Cu16Cd8Sn7GeTe32 (space group I-42m, tetragonal) was studied in r2SCAN+rVV10, where its E_f equals -0.2 eV per atom.

Within DFT-r2SCAN, Ca2Mg2As3 (space group C2/m, monoclinic) is found to have an E_f of -1.1 eV per atom.

Ca2TaVO6 (space group P21/m) was studied in r2SCAN+U, where its E_f equals -3.2 eV per atom.

PrCo12B6 (space group R-3m, rhombohedral) was studied in DFT-r2SCAN, where its E_f equals -0.2 eV per atom.

Rb3K3Se2S4 (space group P-62m, hexagonal) was studied in r2SCAN+rVV10, where its E_f equals -1.1 eV per atom.

Within DFT-r2SCAN, Ba7MnAl16O32 (space group P1, triclinic) is found to have an E_f of -3.2 eV per atom.

Within r2SCAN+rVV10, PbSnTe2 (space group R-3m, rhombohedral) is found to have an E_f of -0.4 eV per atom.

BaTeS3 (space group Pnma, orthorhombic) was studied in DFT-r2SCAN, where its E_f equals -1.1 eV per atom.

Within DFT-r2SCAN, LiGeF5 (space group C2/c, monoclinic) is found to have an E_f of -2.8 eV per atom.

Within revTPSS, Pd7In (space group I4/mmm, tetragonal) is found to have an E_f of -0.3 eV per atom.

Within DFT-PBEsol, BaAl5 (space group P6/mmm, hexagonal) is found to have an E_f of -0.2 eV per atom.

Within r2SCAN+rVV10, Li4Hf3S8 (space group R-3m, rhombohedral) is found to have an E_f of -1.7 eV per atom.

Within DFT-r2SCAN, Pt7In3 (space group C2/m, monoclinic) is found to have an E_f of -0.4 eV per atom.

Within DFT-r2SCAN, Gd2Cu (space group I4/mmm, tetragonal) is found to have an E_f of -0.1 eV per atom.

Within DFT-r2SCAN, ilmenite-type CaSnO3 is found to have an E_f of -2.5 eV per atom.

orthorhombic ZnGeN2 (space group Pna21, orthorhombic) was studied in DFT-HSE06, where its E_f equals -0.3 eV per atom.

Al3BC3 (space group P63cm, hexagonal) was studied in DFT-r2SCAN, where its E_f equals -0.2 eV per atom.

Within DFT-r2SCAN, Sc17Mo3TcO36 (space group P1, triclinic) is found to have an E_f of -3.4 eV per atom.

In experiments on SiO2 (alpha quartz, P3121), the formation enthalpy is -910.94 kJ/mol. Within DFT-r2SCAN, β-quartz SiO2 is found to have an E_f of -3.0 eV per atom.

As measured, Mg3P2 (Ia-3) has a formation enthalpy of -464.6 kJ/mol (298 K, relative to white phosphorus). Within DFT-r2SCAN, Mg3P2 (space group Ia-3) (no spin) is found to have an E_f of -0.8 eV per atom.

La2ZnTiO6 (space group P21/c) was studied in r2SCAN+rVV10, where its E_f equals -3.3 eV per atom.

When Cu2SnTe3 (phase not stated) is measured, the formation enthalpy is -118.7 kJ/mol, or -0.205 eV/atom (298 K, EMF). Within DFT-r2SCAN, Cu2SnTe3 (space group Imm2, orthorhombic) is found to have an E_f of -0.2 eV per atom.

Within DFT-r2SCAN, Fe5Pt6Al (space group Cmmm, orthorhombic) is found to have an E_f of -0.5 eV per atom.

Ag8RhV7F48 (space group R-3) was studied in r2SCANh, where its E_f equals -2.5 eV per atom.

LuBiO4 (space group P4/nbm, tetragonal) was studied in DFT-HSE06, where its E_f equals -2.0 eV per atom.

Be15SnGe16P32 (space group P-4, tetragonal) was studied in DFT-HSE06, where its E_f equals -0.3 eV per atom.

Experiment gives TiC (Fm-3m) a formation enthalpy of -43.9 kcal/mol (cubic face-centered). Within DFT (LDA), rock-salt TiC is found to have an E_f of -0.9 eV per atom.

Within r2SCAN+U, KFeTi3O8 (space group Cm) is found to have an E_f of -2.9 eV per atom.

Within DFT-r2SCAN, Ta5N6 (space group P63/mcm, hexagonal) is found to have an E_f of -1.3 eV per atom.

CrV3O6 (space group P1, triclinic) was studied in r2SCAN+U, where its E_f equals -2.5 eV per atom.

Within HSEsol, LaTaO4 (space group Pbca) is found to have an E_f of -3.4 eV per atom.

Sr3Mg8Cd(PO4)8 (space group P-3, trigonal) (spin polarization neglected) was studied in PBE0, where its E_f equals -2.8 eV per atom.